DFT results

baddeleyite-type HfO2, Ba–Lu defect pair (Ba_{Hf}–Lu_{Hf})
functional: PBE0
pairing energy (Ba_{Hf}[−2] + Lu_{Hf}[−1] → (Ba_{Hf}-Lu_{Hf})[−3], positive means attraction): -0.32 eV

alpha-Al2O3 (space group R-3c), Ge on Al's site next to Zn on Al's site
functional: r2SCAN meta-GGA
pairing energy (Ge_{Al}[+1] + Zn_{Al}[+1] → (Ge_{Al}-Zn_{Al})[+2], positive means attraction): -0.35 eV
pairing energy (Ge_{Al}[+1] + Zn_{Al}[0] → (Ge_{Al}-Zn_{Al})[+1], positive means attraction): 0.11 eV
pairing energy (Ge_{Al}[+1] + Zn_{Al}[−1] → (Ge_{Al}-Zn_{Al})[0], positive means attraction): 0.69 eV
pairing energy (Ge_{Al}[−1] + Zn_{Al}[−1] → (Ge_{Al}-Zn_{Al})[−2], positive means attraction): -0.37 eV

monoclinic ZrO2, Cl–N defect pair (Cl_{O}–N_{O})
functional: r2SCAN meta-GGA
remark: Cl_O–N_O(+5) may not be converged
pairing energy (Cl_{O}[+1] + N_{O}[+4] → (Cl_{O}-N_{O})[+5], positive means attraction): 0.07 eV

4H-SiC (space group P63mc), F on C's site next to N on C's site
functional: r2SCAN meta-GGA
remark: F_C–N_C(+4) may not be converged
pairing energy (F_{C}[+3] + N_{C}[+1] → (F_{C}-N_{C})[+4], positive means attraction): -1.18 eV